Relaxed structures from a DFT study of these cases:
- an O vacancy with added F near the interface of orthorhombic Hf0.5Zr0.5O2(100) on amorphous Al2O3
- an O vacancy near the interface of orthorhombic Hf0.5Zr0.5O2(100) on amorphous Al2O3

They can include metastable forms and reference structures, such as a clean host or a free molecule. Learned potentials proposed many of the starting structures, and made any amorphous part.

A periodic cell (Al54FHf25O180Zr25, charge +1), relaxed in HSE06:
285
Lattice="11.3069 0 0 0.0483 11.343 0 0 0 24.4208" pbc="T T T"
O 6.208 1.591 0.107
O 7.107 3.963 0.077
O 3.62 8.174 0.116
O 7.531 8.672 0.1
O 4.482 10.774 0.093
O 1.393 3.389 0.183
O 4.698 4.488 0.229
O 8.627 6.104 0.173
O 10.071 10.074 0.391
O 8.95 2.181 0.47
O 11.134 6.456 0.519
O 1.798 10.988 0.526
Zr 6.405 11.104 0.941
Zr 4.143 6.379 1.049
Zr 1.907 1.63 1.141
Zr 8.865 4.254 1.151
Zr 11.094 8.311 1.224
Hf 1.074 5.063 1.419
Hf 9.859 0.619 1.549
Hf 5.536 3.041 1.465
Hf 7.547 7.214 1.499
Hf 3.238 9.731 1.456
O 3.772 1.825 1.817
O 8.148 10.959 1.964
O 10.642 4.048 2.081
O 1.525 8.614 2.075
O 5.918 6.193 2.237
O 9.441 7.93 2.42
O 0.404 1.149 2.495
O 2.789 5.651 2.523
O 5.073 10.223 2.467
O 7.298 3.42 2.572
O 6.048 1.222 2.712
O 3.843 8.01 2.737
O 1.615 3.408 2.798
O 8.358 5.676 2.799
O 10.541 10.304 2.878
O 0.37 6.42 3.1
O 7.088 8.555 3.098
O 2.636 10.957 3.117
O 9.384 1.785 3.204
O 4.872 3.959 3.216
Zr 4.334 0.644 3.717
Zr 8.779 9.662 3.697
Zr 11.135 2.898 3.777
Zr 2.099 7.437 3.781
Zr 6.579 5.136 3.856
Hf 7.549 1.852 4.072
Hf 3.064 4.093 4.11
Hf 9.874 6.379 4.072
Hf 5.315 8.659 4.08
Hf 0.792 10.904 4.099
O 3.184 2.034 4.641
O 7.727 11.126 4.636
O 10.009 4.351 4.675
O 5.446 6.627 4.707
O 0.947 8.871 4.659
O 0.145 1.292 5.131
O 2.408 5.837 5.123
O 9.211 8.113 5.088
O 4.686 10.4 5.12
O 6.932 3.545 5.186
O 5.803 1.306 5.376
O 1.308 3.558 5.415
O 8.09 5.84 5.386
O 3.55 8.134 5.387
O 10.381 10.38 5.455
O 8.844 2.046 5.826
O 4.341 4.315 5.842
O 11.125 6.59 5.814
O 6.622 8.873 5.801
O 2.089 11.105 5.838
Zr 1.942 1.795 6.401
Zr 8.737 4.092 6.403
Zr 4.218 6.375 6.396
Zr 11.001 8.64 6.398
Zr 6.502 10.908 6.378
Hf 9.972 0.627 6.725
Hf 5.48 2.883 6.733
Hf 0.956 5.157 6.715
Hf 7.752 7.434 6.704
Hf 3.251 9.709 6.739
O 3.769 1.734 7.314
O 10.566 4.018 7.319
O 6.065 6.288 7.26
O 1.521 8.616 7.316
O 8.303 10.841 7.318
O 0.446 1.126 7.744
O 2.718 5.686 7.705
O 7.243 3.428 7.756
O 9.509 7.967 7.76
O 5.041 10.22 7.803
O 6.131 1.167 8.036
O 8.431 5.686 7.999
O 3.892 7.972 8.008
O 1.598 3.407 8.055
O 10.625 10.217 8.056
O 9.394 1.802 8.481
O 4.892 4.002 8.489
O 0.374 6.315 8.46
O 7.157 8.538 8.464
O 2.685 10.819 8.516
Zr 4.384 0.591 9.041
Zr 11.095 2.888 9.037
Zr 6.6 5.18 9.001
Zr 2.12 7.393 8.997
Zr 8.823 9.727 9.071
Hf 9.873 6.407 9.332
Hf 0.816 10.815 9.302
Hf 7.582 1.889 9.392
Hf 3.091 4.011 9.358
Hf 5.366 8.594 9.404
O 5.364 6.556 9.84
O 3.196 1.976 9.944
O 0.925 8.802 9.94
O 10.082 4.404 10.02
O 7.737 11.207 9.974
O 2.449 5.74 10.231
O 0.166 1.204 10.31
O 7.034 3.629 10.336
O 9.289 8.132 10.416
O 4.739 10.349 10.527
O 8.053 5.926 10.556
O 5.744 1.373 10.718
O 1.299 3.485 10.713
O 3.506 8.08 10.672
O 10.351 10.425 10.671
O 6.793 8.922 11.026
O 8.886 2.088 11.141
O 4.353 4.241 11.247
O 11.081 6.639 11.214
O 2.072 10.927 11.219
Zr 1.881 1.571 11.516
Zr 4.063 6.282 11.628
Zr 11.05 8.725 11.636
Zr 8.603 4.196 11.655
Zr 6.534 10.889 11.692
Hf 0.76 5.046 11.884
Hf 7.855 7.424 11.931
Hf 10.015 0.711 12.065
Hf 3.385 9.558 12.128
Hf 5.309 2.734 12.251
O 5.876 6.874 12.339
O 8.462 10.771 12.642
O 10.417 4.135 12.674
O 2.289 5.973 12.704
O 3.399 1.963 12.773
O 1.432 8.602 12.834
O 0.392 1.642 12.909
O 7.098 3.391 12.971
O 8.278 5.757 13.116
O 6.11 0.896 13.213
O 9.568 8.162 13.177
O 5.209 9.761 13.204
O 10.925 10.365 13.307
O 3.76 7.702 13.421
O 9.444 1.962 13.871
Al 10.968 2.979 13.947
O 1.347 3.891 13.871
Al 5.52 7.742 13.902
F 7.269 8.209 13.867
O 2.868 10.444 13.915
Al 9.255 9.863 14.012
O 4.395 3.776 14.138
Al 2.073 7.155 14.074
Al 2.857 2.904 14.185
Al 7.939 2.705 14.345
Al 1.2 9.906 14.259
O 0.277 6.391 14.498
Al 6.505 0.251 14.81
Al 7.66 5.683 14.774
O 5.902 6.047 14.778
Al 10.129 7.362 14.767
Al 4.24 9.947 15.007
Al 4.447 5.139 15.216
O 7.98 10.52 15.177
O 2.741 5.794 15.322
O 1.646 8.42 15.323
O 8.131 4.102 15.416
Al 0.961 4.964 15.41
O 7.07 1.745 15.469
O 5.273 8.487 15.495
O 10.186 9.031 15.461
O 2.275 2.153 15.561
O 10.819 3.847 15.594
O 8.855 6.623 15.723
O 0.815 10.977 15.684
O 5.167 11.264 15.796
Al 1.655 0.935 16.543
O 3.283 9.944 16.533
Al 9.393 3.929 16.687
Al 11.108 9.952 16.677
Al 8.277 10.254 16.918
O 4.427 4.867 16.963
Al 6.118 8.124 17.017
Al 2.283 8.63 16.979
Al 7.356 1.943 17.169
O 1.178 5.223 17.23
O 9.103 2.278 17.319
O 7.855 8.606 17.316
O 6.646 6.429 17.427
Al 2.924 5.636 17.532
O 9.853 10.849 17.47
Al 4.383 11.005 17.489
O 7.33 0.236 17.706
Al 8.56 6.866 17.681
O 2.822 0.659 17.848
O 0.463 1.346 17.801
O 6.472 3.21 17.811
O 3.137 7.355 17.789
Al 5.938 4.827 17.907
O 0.809 9.161 17.873
O 5.354 9.401 17.944
O 9.036 5.071 17.979
O 10.346 7.165 18.249
Al 10.1 1.135 18.3
Al 0.21 5.85 18.59
O 5.101 0.326 18.978
Al 1.665 1.076 19.189
O 3.13 5.328 19.333
Al 0.074 8.319 19.331
Al 6.916 0.096 19.428
O 1.234 6.974 19.491
Al 5.025 9.189 19.63
O 5.878 4.902 19.672
O 8.001 6.788 19.714
O 10.22 2.13 19.81
O 1.699 2.831 19.77
O 10.868 4.738 19.789
Al 3.076 7.226 19.79
O 8.838 0.189 19.941
O 5.018 7.453 19.88
O 3.249 9.177 19.864
Al 9.061 5.13 19.967
O 0.551 11.176 20.008
O 9.852 8.89 20.152
O 6.845 1.617 20.342
O 8.128 3.702 20.321
Al 3.074 3.863 20.275
Al 6.328 6.424 20.343
Al 4.466 1.063 20.435
O 4.472 2.818 20.359
Al 0.109 3.21 20.431
O 6.432 10.028 20.352
O 2.792 0.518 20.5
Al 6.293 3.361 20.512
Al 8.62 1.985 20.638
Al 10.271 10.579 20.669
Al 2.075 10.223 20.755
O 0.843 8.922 20.985
Al 8.917 7.691 21.151
O 9.327 5.99 21.575
O 3.049 7.162 21.816
O 5.012 0.292 21.964
O 2.525 4.29 21.957
O 7.748 8.705 22.034
O 0.227 2.77 22.141
O 6.432 6.239 22.083
Al 6.327 10.296 22.107
O 6.262 3.503 22.313
O 8.751 2.052 22.404
Al 0.273 8.109 22.424
O 2.79 10.091 22.428
O 10.284 10.559 22.419
O 0.472 6.353 22.455
O 5.304 8.887 22.548
Al 2.131 5.899 22.654
Al 3.603 8.549 22.807
Al 1.8 2.979 22.936
O 9.868 7.981 22.911
Al 3.648 0.139 23.101
Al 6.596 7.771 23.107
Al 10.062 5.998 23.301
O 2.731 1.593 23.402
Al 7.332 2.484 23.436
Al 10.191 2.471 23.42
Al 6.063 4.972 23.417
Al 8.842 9.574 23.412
O 7.424 10.862 23.399
O 10.034 4.223 23.791
O 0.806 8.94 23.845
Al 0.233 10.677 23.83
O 11.128 1.095 24.244
O 5.922 6.68 24.334
O 2.421 5.826 24.383

A periodic cell (Al54FHf25O181Zr25, charge -1), relaxed in r2SCAN:
286
Lattice="11.3069 0 0 0.0483 11.343 0 0 0 24.4208" pbc="T T T"
O 6.164 1.604 0.063
O 1.344 3.41 0.141
O 7.518 8.695 0.12
O 4.463 10.811 0.097
O 4.685 4.487 0.219
O 8.605 6.123 0.15
O 3.629 8.211 0.174
O 10.072 10.069 0.392
O 11.118 6.443 0.528
O 9.011 2.179 0.561
O 1.792 10.993 0.555
Zr 6.42 11.105 0.925
Zr 1.894 1.667 1.116
Zr 8.85 4.248 1.13
Zr 4.131 6.393 1.054
Zr 11.099 8.312 1.232
Hf 5.528 3.05 1.443
Hf 1.072 5.066 1.4
Hf 7.543 7.214 1.493
Hf 3.239 9.762 1.479
Hf 9.878 0.604 1.557
O 3.774 1.829 1.796
O 8.157 10.947 1.973
O 10.638 4.059 2.08
O 1.543 8.61 2.08
O 5.925 6.162 2.216
O 9.432 7.921 2.418
O 0.416 1.139 2.506
O 7.298 3.416 2.54
O 2.79 5.643 2.529
O 5.09 10.222 2.472
O 6.063 1.225 2.689
O 1.63 3.399 2.769
O 8.364 5.672 2.792
O 3.861 8.005 2.754
O 10.571 10.269 2.875
O 0.373 6.42 3.101
O 7.088 8.536 3.109
O 9.396 1.757 3.237
O 4.871 3.938 3.213
O 2.649 10.941 3.155
Zr 4.353 0.653 3.72
Zr 8.792 9.658 3.704
Zr 11.144 2.899 3.772
Zr 2.111 7.439 3.791
Zr 6.588 5.134 3.857
Hf 7.557 1.847 4.062
Hf 3.067 4.094 4.104
Hf 9.878 6.374 4.062
Hf 5.322 8.667 4.087
Hf 0.801 10.907 4.105
O 3.172 2.029 4.625
O 7.71 11.122 4.625
O 10.001 4.343 4.662
O 5.441 6.622 4.691
O 0.948 8.871 4.657
O 0.147 1.289 5.141
O 2.416 5.83 5.131
O 9.218 8.1 5.09
O 4.689 10.403 5.131
O 6.943 3.535 5.178
O 5.801 1.313 5.367
O 1.311 3.561 5.402
O 8.093 5.839 5.377
O 3.558 8.136 5.392
O 10.366 10.378 5.444
O 8.835 2.022 5.837
O 4.351 4.295 5.835
O 11.13 6.57 5.81
O 6.628 8.859 5.807
O 2.086 11.089 5.85
Zr 1.956 1.798 6.408
Zr 8.756 4.09 6.409
Zr 4.236 6.372 6.408
Zr 11.016 8.638 6.405
Zr 6.515 10.914 6.391
Hf 9.987 0.624 6.727
Hf 5.502 2.884 6.74
Hf 0.972 5.154 6.72
Hf 7.775 7.429 6.705
Hf 3.269 9.708 6.745
O 6.095 6.258 7.242
O 3.796 1.716 7.298
O 10.595 3.984 7.297
O 1.548 8.589 7.297
O 8.324 10.823 7.313
O 0.465 1.113 7.745
O 2.743 5.664 7.711
O 7.268 3.416 7.762
O 9.533 7.954 7.764
O 5.063 10.206 7.81
O 6.159 1.159 8.037
O 8.468 5.676 7.984
O 3.917 7.963 8.006
O 10.659 10.207 8.043
O 1.625 3.395 8.055
O 0.39 6.296 8.449
O 9.412 1.773 8.487
O 4.906 3.985 8.486
O 7.176 8.51 8.452
O 2.701 10.812 8.511
Zr 6.643 5.167 9.011
Zr 2.14 7.393 9.014
Zr 4.404 0.592 9.057
Zr 11.12 2.875 9.06
Zr 8.851 9.716 9.089
Hf 9.899 6.399 9.348
Hf 0.837 10.83 9.299
Hf 7.62 1.861 9.42
Hf 3.109 4.016 9.365
Hf 5.4 8.594 9.406
O 5.385 6.547 9.813
O 3.198 1.978 9.937
O 0.954 8.823 9.915
O 10.062 4.373 9.984
O 7.728 11.184 9.974
O 2.466 5.741 10.238
O 0.204 1.197 10.31
O 7.033 3.595 10.35
O 9.329 8.12 10.415
O 8.073 5.905 10.544
O 4.763 10.341 10.52
O 10.319 10.443 10.644
O 5.748 1.358 10.722
O 1.311 3.499 10.735
O 3.547 8.078 10.67
O 6.824 8.909 10.998
O 8.898 2.014 11.168
O 4.388 4.234 11.215
O 11.142 6.617 11.17
O 2.129 10.927 11.205
Zr 1.883 1.568 11.54
Zr 4.145 6.282 11.624
Zr 8.633 4.173 11.66
Zr 11.093 8.767 11.655
Zr 6.535 10.873 11.714
Hf 0.814 5.079 11.921
Hf 7.918 7.435 11.962
Hf 3.419 9.554 12.127
Hf 10.012 0.607 12.182
Hf 5.341 2.743 12.231
O 5.944 6.864 12.322
O 10.461 4.096 12.638
O 2.422 5.912 12.715
O 8.458 10.679 12.727
O 3.431 1.972 12.766
O 1.548 8.542 12.779
O 0.39 1.617 12.947
O 7.108 3.395 12.968
O 8.357 5.725 13.099
O 9.7 8.112 13.127
O 11.149 10.356 13.131
O 6.122 0.921 13.23
O 5.241 9.793 13.183
O 3.853 7.72 13.439
O 9.413 1.956 13.905
Al 10.958 2.953 13.931
O 1.372 3.869 13.872
Al 5.667 7.801 13.89
O 7.427 8.25 13.852
O 2.893 10.422 13.934
Al 2.152 7.164 14.007
O 4.451 3.786 14.115
Al 8.702 9.512 14.106
Al 2.905 2.919 14.185
O 0.329 6.367 14.216
Al 1.219 9.902 14.23
Al 7.91 2.727 14.373
O 5.978 6.083 14.747
Al 10.249 7.369 14.717
Al 7.739 5.778 14.76
Al 6.396 0.32 14.862
Al 4.221 9.899 15.045
Al 4.543 5.167 15.174
Al 0.875 5.016 15.278
O 2.812 5.79 15.29
O 1.589 8.369 15.292
O 7.797 10.553 15.293
O 8.085 4.154 15.408
O 10.085 9.056 15.408
O 6.986 1.811 15.509
O 2.354 2.099 15.533
O 10.791 3.862 15.533
O 5.327 8.514 15.493
O 9.036 6.576 15.734
O 0.81 10.95 15.684
O 5.049 11.3 15.813
Al 1.671 0.92 16.517
Al 9.379 4.036 16.64
O 3.263 9.82 16.57
Al 11.058 9.925 16.644
O 4.483 4.921 16.92
O 0.933 5.682 16.897
Al 6.191 8.15 17
Al 2.227 8.511 16.992
Al 8.248 10.315 16.993
Al 7.346 1.999 17.2
O 9.1 2.349 17.215
Al 2.811 5.597 17.248
O 7.941 8.629 17.346
O 6.716 6.47 17.358
O 9.86 10.915 17.465
Al 4.336 10.962 17.497
O 7.35 0.314 17.788
O 2.789 0.587 17.846
O 0.508 1.436 17.755
Al 5.997 4.88 17.844
Al 8.635 6.869 17.761
O 3.138 7.251 17.824
O 0.722 9.054 17.839
O 6.436 3.209 17.914
O 5.417 9.428 17.914
O 8.898 5.041 17.992
Al 10.146 1.25 18.131
O 10.386 6.968 18.474
O 2.207 4.634 18.616
Al 0.546 5.652 18.663
O 5.059 0.251 19.01
Al 1.659 1.027 19.206
Al 0.079 8.2 19.369
Al 6.902 0.103 19.496
O 5.933 4.999 19.589
O 1.351 6.941 19.601
Al 5.018 9.3 19.6
O 10.111 2.015 19.749
O 10.872 4.611 19.746
O 7.985 6.851 19.703
O 3.232 9.213 19.827
Al 9.101 5.121 19.915
Al 3.141 7.315 19.879
O 5.057 7.582 19.903
O 1.616 2.626 19.99
O 0.535 11.154 19.986
Al 2.909 3.923 20.107
O 9.857 8.899 20.137
O 8.671 0.115 20.177
O 4.38 2.888 20.208
O 6.739 1.659 20.339
O 8.125 3.698 20.325
F 3.63 5.596 20.27
Al 6.324 6.495 20.33
Al 4.449 1.133 20.418
Al 11.316 3.077 20.44
Al 6.228 3.421 20.371
O 6.415 10.034 20.396
O 2.819 0.466 20.495
Al 8.535 1.954 20.659
Al 10.232 10.585 20.663
Al 2.056 10.216 20.765
O 0.841 8.909 21.001
Al 8.917 7.699 21.116
O 9.34 5.995 21.534
O 2.371 4.276 21.912
O 2.996 7.282 21.931
O 5.018 0.368 21.978
O 7.764 8.708 22.048
O 6.428 6.279 22.069
Al 6.317 10.339 22.127
O 0.077 2.684 22.159
O 6.12 3.565 22.21
O 8.635 2.057 22.439
Al 0.299 8.093 22.442
O 2.775 10.132 22.449
O 10.306 10.561 22.423
O 0.458 6.337 22.472
Al 2.13 5.894 22.63
O 5.304 8.944 22.612
Al 1.692 2.959 22.866
O 9.884 7.979 22.924
Al 3.598 8.617 22.885
Al 3.639 0.186 23.091
Al 6.591 7.798 23.106
Al 7.133 2.522 23.285
Al 10.049 5.996 23.27
O 2.674 1.608 23.381
Al 6.019 5.009 23.372
Al 8.858 9.572 23.403
O 7.435 10.878 23.409
Al 10.101 2.445 23.454
O 9.996 4.221 23.773
Al 0.244 10.674 23.829
O 0.828 8.938 23.861
O 11.121 1.08 24.254
O 5.898 6.696 24.32
O 7.096 3.954 24.405
O 2.418 5.841 24.379

A periodic cell (Al54FHf25O181Zr25, charge -1), relaxed in r2SCAN:
286
Lattice="11.3069 0 0 0.0483 11.343 0 0 0 24.4208" pbc="T T T"
O 7.114 3.986 0.011
O 2.416 5.835 0.042
O 6.194 1.618 0.066
O 7.512 8.709 0.09
O 4.484 10.788 0.074
O 1.375 3.443 0.174
O 4.699 4.501 0.216
O 8.636 6.142 0.204
O 3.671 8.222 0.181
O 10.056 10.124 0.355
O 8.989 2.173 0.519
O 1.828 11.017 0.531
O 11.135 6.497 0.573
Zr 6.431 11.111 0.912
Zr 1.899 1.678 1.133
Zr 4.157 6.402 1.075
Zr 8.853 4.253 1.164
Zr 11.103 8.393 1.211
Hf 5.535 3.059 1.441
Hf 9.877 0.626 1.54
Hf 1.067 5.091 1.471
Hf 7.557 7.248 1.497
Hf 3.249 9.767 1.486
O 3.786 1.831 1.791
O 8.166 10.955 1.962
O 10.642 4.051 2.1
O 1.551 8.607 2.078
O 5.942 6.191 2.219
O 9.447 7.938 2.413
O 0.415 1.147 2.5
O 5.096 10.231 2.464
O 7.303 3.42 2.551
O 2.812 5.652 2.568
O 6.069 1.231 2.689
O 1.635 3.404 2.793
O 8.366 5.685 2.81
O 3.867 8.015 2.763
O 10.593 10.264 2.838
O 7.1 8.556 3.115
O 2.651 10.95 3.149
O 9.395 1.758 3.227
O 4.877 3.949 3.21
O 0.393 6.379 3.155
Zr 4.365 0.655 3.723
Zr 8.816 9.665 3.706
Zr 11.148 2.896 3.792
Zr 2.124 7.436 3.807
Zr 6.594 5.138 3.866
Hf 7.558 1.846 4.068
Hf 3.078 4.097 4.124
Hf 9.882 6.371 4.079
Hf 5.334 8.666 4.094
Hf 0.807 10.902 4.102
O 3.18 2.027 4.627
O 7.711 11.117 4.621
O 9.997 4.337 4.671
O 5.442 6.62 4.697
O 0.944 8.866 4.655
O 0.151 1.278 5.138
O 9.217 8.099 5.092
O 4.692 10.399 5.127
O 6.943 3.535 5.185
O 2.417 5.83 5.158
O 5.805 1.309 5.365
O 1.313 3.554 5.411
O 8.095 5.835 5.389
O 3.563 8.131 5.397
O 10.359 10.374 5.418
O 8.839 2.016 5.833
O 4.355 4.29 5.844
O 11.121 6.563 5.832
O 6.624 8.849 5.815
O 2.087 11.077 5.846
Zr 1.959 1.788 6.414
Zr 8.755 4.085 6.421
Zr 4.235 6.369 6.423
Zr 11.012 8.632 6.407
Zr 6.516 10.906 6.393
Hf 9.983 0.613 6.725
Hf 5.505 2.874 6.748
Hf 0.971 5.145 6.735
Hf 7.771 7.421 6.718
Hf 3.267 9.698 6.752
O 3.801 1.701 7.294
O 10.594 3.97 7.299
O 6.091 6.246 7.253
O 1.547 8.573 7.297
O 8.326 10.803 7.305
O 0.463 1.1 7.737
O 2.748 5.648 7.731
O 7.271 3.403 7.774
O 9.531 7.944 7.768
O 5.063 10.192 7.81
O 6.164 1.143 8.028
O 8.462 5.666 7.993
O 3.912 7.95 8.014
O 10.66 10.192 8.022
O 1.625 3.379 8.054
O 9.408 1.75 8.482
O 4.907 3.967 8.492
O 0.388 6.278 8.461
O 7.169 8.494 8.46
O 2.699 10.799 8.507
Zr 6.639 5.153 9.024
Zr 2.137 7.375 9.027
Zr 4.412 0.571 9.055
Zr 11.116 2.854 9.061
Zr 8.853 9.696 9.088
Hf 0.834 10.804 9.293
Hf 7.617 1.849 9.427
Hf 3.107 4.002 9.37
Hf 9.895 6.381 9.363
Hf 5.396 8.571 9.422
O 5.375 6.525 9.829
O 3.204 1.959 9.927
O 0.938 8.798 9.908
O 10.054 4.353 9.978
O 7.718 11.164 9.968
O 0.203 1.169 10.301
O 2.441 5.717 10.257
O 7.009 3.578 10.368
O 9.31 8.099 10.419
O 4.755 10.32 10.53
O 8.065 5.884 10.556
O 10.306 10.421 10.617
O 5.744 1.339 10.702
O 1.31 3.463 10.716
O 3.534 8.055 10.683
O 6.805 8.883 11.006
O 8.894 2.003 11.154
O 4.363 4.218 11.227
O 11.133 6.592 11.183
O 2.127 10.892 11.194
Zr 1.897 1.529 11.523
Zr 11.073 8.744 11.649
Zr 8.627 4.168 11.672
Zr 4.131 6.27 11.653
Zr 6.532 10.847 11.708
Hf 0.837 5.046 11.896
Hf 7.887 7.407 11.993
Hf 10.009 0.587 12.165
Hf 5.35 2.724 12.215
Hf 3.418 9.53 12.155
O 5.91 6.862 12.35
O 10.466 4.093 12.624
O 2.393 5.93 12.734
O 8.457 10.657 12.712
O 3.443 1.923 12.758
O 1.521 8.519 12.79
O 0.405 1.587 12.92
O 7.104 3.383 12.973
O 8.308 5.694 13.127
O 9.683 8.077 13.111
O 11.139 10.345 13.09
O 6.136 0.917 13.19
O 5.229 9.79 13.232
O 3.831 7.711 13.482
O 1.397 3.86 13.801
O 7.392 8.25 13.849
O 9.431 1.938 13.867
Al 10.992 2.928 13.885
O 2.878 10.416 13.925
Al 2.116 7.16 14.043
Al 5.647 7.765 13.976
O 4.421 3.759 14.12
Al 8.669 9.496 14.107
Al 2.894 2.874 14.16
Al 1.199 9.917 14.204
Al 7.941 2.716 14.352
O 0.336 6.339 14.385
O 5.933 6.026 14.734
Al 10.232 7.364 14.705
Al 6.392 0.324 14.826
Al 7.7 5.73 14.824
Al 4.238 9.905 15.056
Al 4.49 5.141 15.175
Al 0.963 4.92 15.334
O 2.753 5.764 15.342
O 1.565 8.407 15.294
O 7.759 10.539 15.271
O 8.173 4.106 15.427
O 10.065 9.062 15.361
O 6.998 1.813 15.469
O 2.249 2.16 15.535
O 10.875 3.755 15.498
O 5.274 8.45 15.604
O 0.749 10.986 15.624
O 4.958 0.046 15.73
O 8.983 6.628 15.672
Al 1.568 0.95 16.501
O 3.227 9.96 16.542
Al 9.504 3.872 16.612
Al 11.001 9.962 16.595
O 4.458 4.899 16.924
Al 2.202 8.662 16.943
Al 8.158 10.261 16.981
O 1.066 5.245 17.134
Al 7.36 1.986 17.155
O 6.869 6.258 17.226
O 9.103 2.273 17.289
Al 6.078 8.098 17.259
Al 2.845 5.607 17.363
O 7.832 8.589 17.355
O 9.777 10.844 17.445
Al 4.323 11.139 17.442
Al 8.627 6.861 17.579
O 7.298 0.312 17.723
O 3.041 7.344 17.733
O 2.745 0.713 17.808
O 0.389 1.375 17.766
Al 5.975 4.832 17.845
O 9.479 5.103 17.834
O 0.759 9.24 17.828
O 5.378 9.702 17.829
O 6.475 3.193 17.909
O 10.312 7.335 18.104
Al 10.043 1.11 18.329
Al 11.232 5.806 18.437
O 5.051 0.512 18.938
O 2.949 5.25 19.137
O 5.691 7.675 19.067
Al 1.596 1.104 19.157
Al 11.294 8.356 19.255
Al 6.823 0.19 19.409
O 1.065 6.946 19.43
Al 5.048 9.248 19.475
O 5.837 4.957 19.599
Al 2.86 7.127 19.594
O 8.102 6.681 19.714
O 10.189 2.195 19.798
O 1.643 2.834 19.793
O 8.838 0.24 19.902
O 10.813 4.837 19.926
O 3.299 9.051 19.867
O 0.502 11.223 19.959
O 9.779 8.916 20.119
Al 3.011 3.91 20.225
Al 9.037 5.164 20.208
Al 6.246 6.503 20.245
O 4.414 2.878 20.347
O 8.092 3.725 20.29
O 6.353 10.123 20.337
O 2.765 0.493 20.423
Al 4.403 1.126 20.431
O 6.82 1.654 20.399
Al 0.064 3.268 20.445
Al 6.246 3.409 20.422
Al 8.602 2.01 20.634
Al 10.26 10.579 20.647
F 4.208 6.697 20.699
Al 2.08 10.203 20.701
O 0.771 8.987 20.907
Al 8.935 7.707 21.19
O 9.186 5.995 21.766
O 2.507 4.354 21.944
O 4.964 0.364 21.967
O 6.405 6.316 22.01
O 7.732 8.736 22.018
Al 6.26 10.345 22.088
O 0.192 2.799 22.151
O 6.198 3.575 22.243
O 2.466 7.472 22.196
O 8.716 2.11 22.412
Al 0.513 8.016 22.388
O 2.743 10.189 22.412
O 10.242 10.664 22.394
O 0.363 6.215 22.509
O 5.239 8.904 22.505
Al 2.041 5.884 22.76
O 9.96 8.055 22.839
Al 1.77 3.028 22.92
Al 3.525 8.659 22.895
Al 3.621 0.199 23.119
Al 6.563 7.809 23.07
Al 7.231 2.535 23.334
O 2.723 1.659 23.386
Al 10.168 2.488 23.441
Al 6.05 5.029 23.363
Al 10.051 6.027 23.369
Al 8.862 9.605 23.352
O 7.397 10.889 23.36
O 10.024 4.231 23.837
O 0.805 8.988 23.835
Al 0.222 10.708 23.771
O 11.158 1.121 24.235
O 5.917 6.695 24.298
